DFT results

Formula	System	Functional	Remark	Result
hydrogenated amorphous silicon, with 10% H (modelled as H12Si108)	reaction Si-H + H2 → Si-H + H2 of one molecule with one Si-H bond, lowest found in a search over such bonds	r2SCAN+rVV10	this method missed its lab check on reaction energies; a learned potential made the glass; some cells of the glass have a lower form; an exchange, so it measures only a rearrangement of the glass	ΔEr (free gas + empty glass → reacted glass + free gaseous byproduct, < 0 if favorable) 0.00 eV
reaction MoH((CH3)3CN)2Cl* + H* → Mo((CH3)3CN)2Cl* + H2* on Mo(110)	-	optB88-vdW//rev-vdW-DF2	this method puts whole depositions too far uphill; a ligand is bound by another atom than usual	reaction energy at infinite separation of the adsorbed species 1.32 eV
ligand dissociation RhO(acac)* → acac* + RhO* on the (211) facet of Rh	acac: acetylacetonate	r2SCAN+rVV10//rev-vdW-DF2	this method puts whole depositions too far uphill; the slab's lower magnetic state isn't used	reaction energy at infinite separation of the adsorbed species -0.17 eV
bare monoclinic HfO2(-111)	reaction HfCl3* → HfCl2* + Cl* (further dissociation; following HfCl4 → HfCl3* + Cl*; the grafted Hf is bonded to two O of the surface), 1.31 nm² supercell	HSE06-D3(BJ)//r2SCAN+rVV10	not checked against measurements; the initial surface has a lower form	net energy change on reaction, ΔE 0.41 eV; ΔEr to the product at the lowest-energy site found 0.27 eV